According to DD-PBE0 on HSE06 geometries, a complex of substitutional calcium on the gallium site and substitutional arsenic on the nitrogen site in α-gallium(III) nitride (charge 0, spin 1/2, about C3v symmetry, nucleus: Ga with 4 N at 1.94 to 1.95 Å, 4.52 Å from the atom with the most spin, mean of 6 alike) (remark: the isotropic part lacks core polarization) has a ⁶⁹Ga isotropic hyperfine coupling of -5.58 MHz and an axial hyperfine coupling constant b of ⁶⁹Ga (with A∥ = a + 2b) of 1.18 MHz.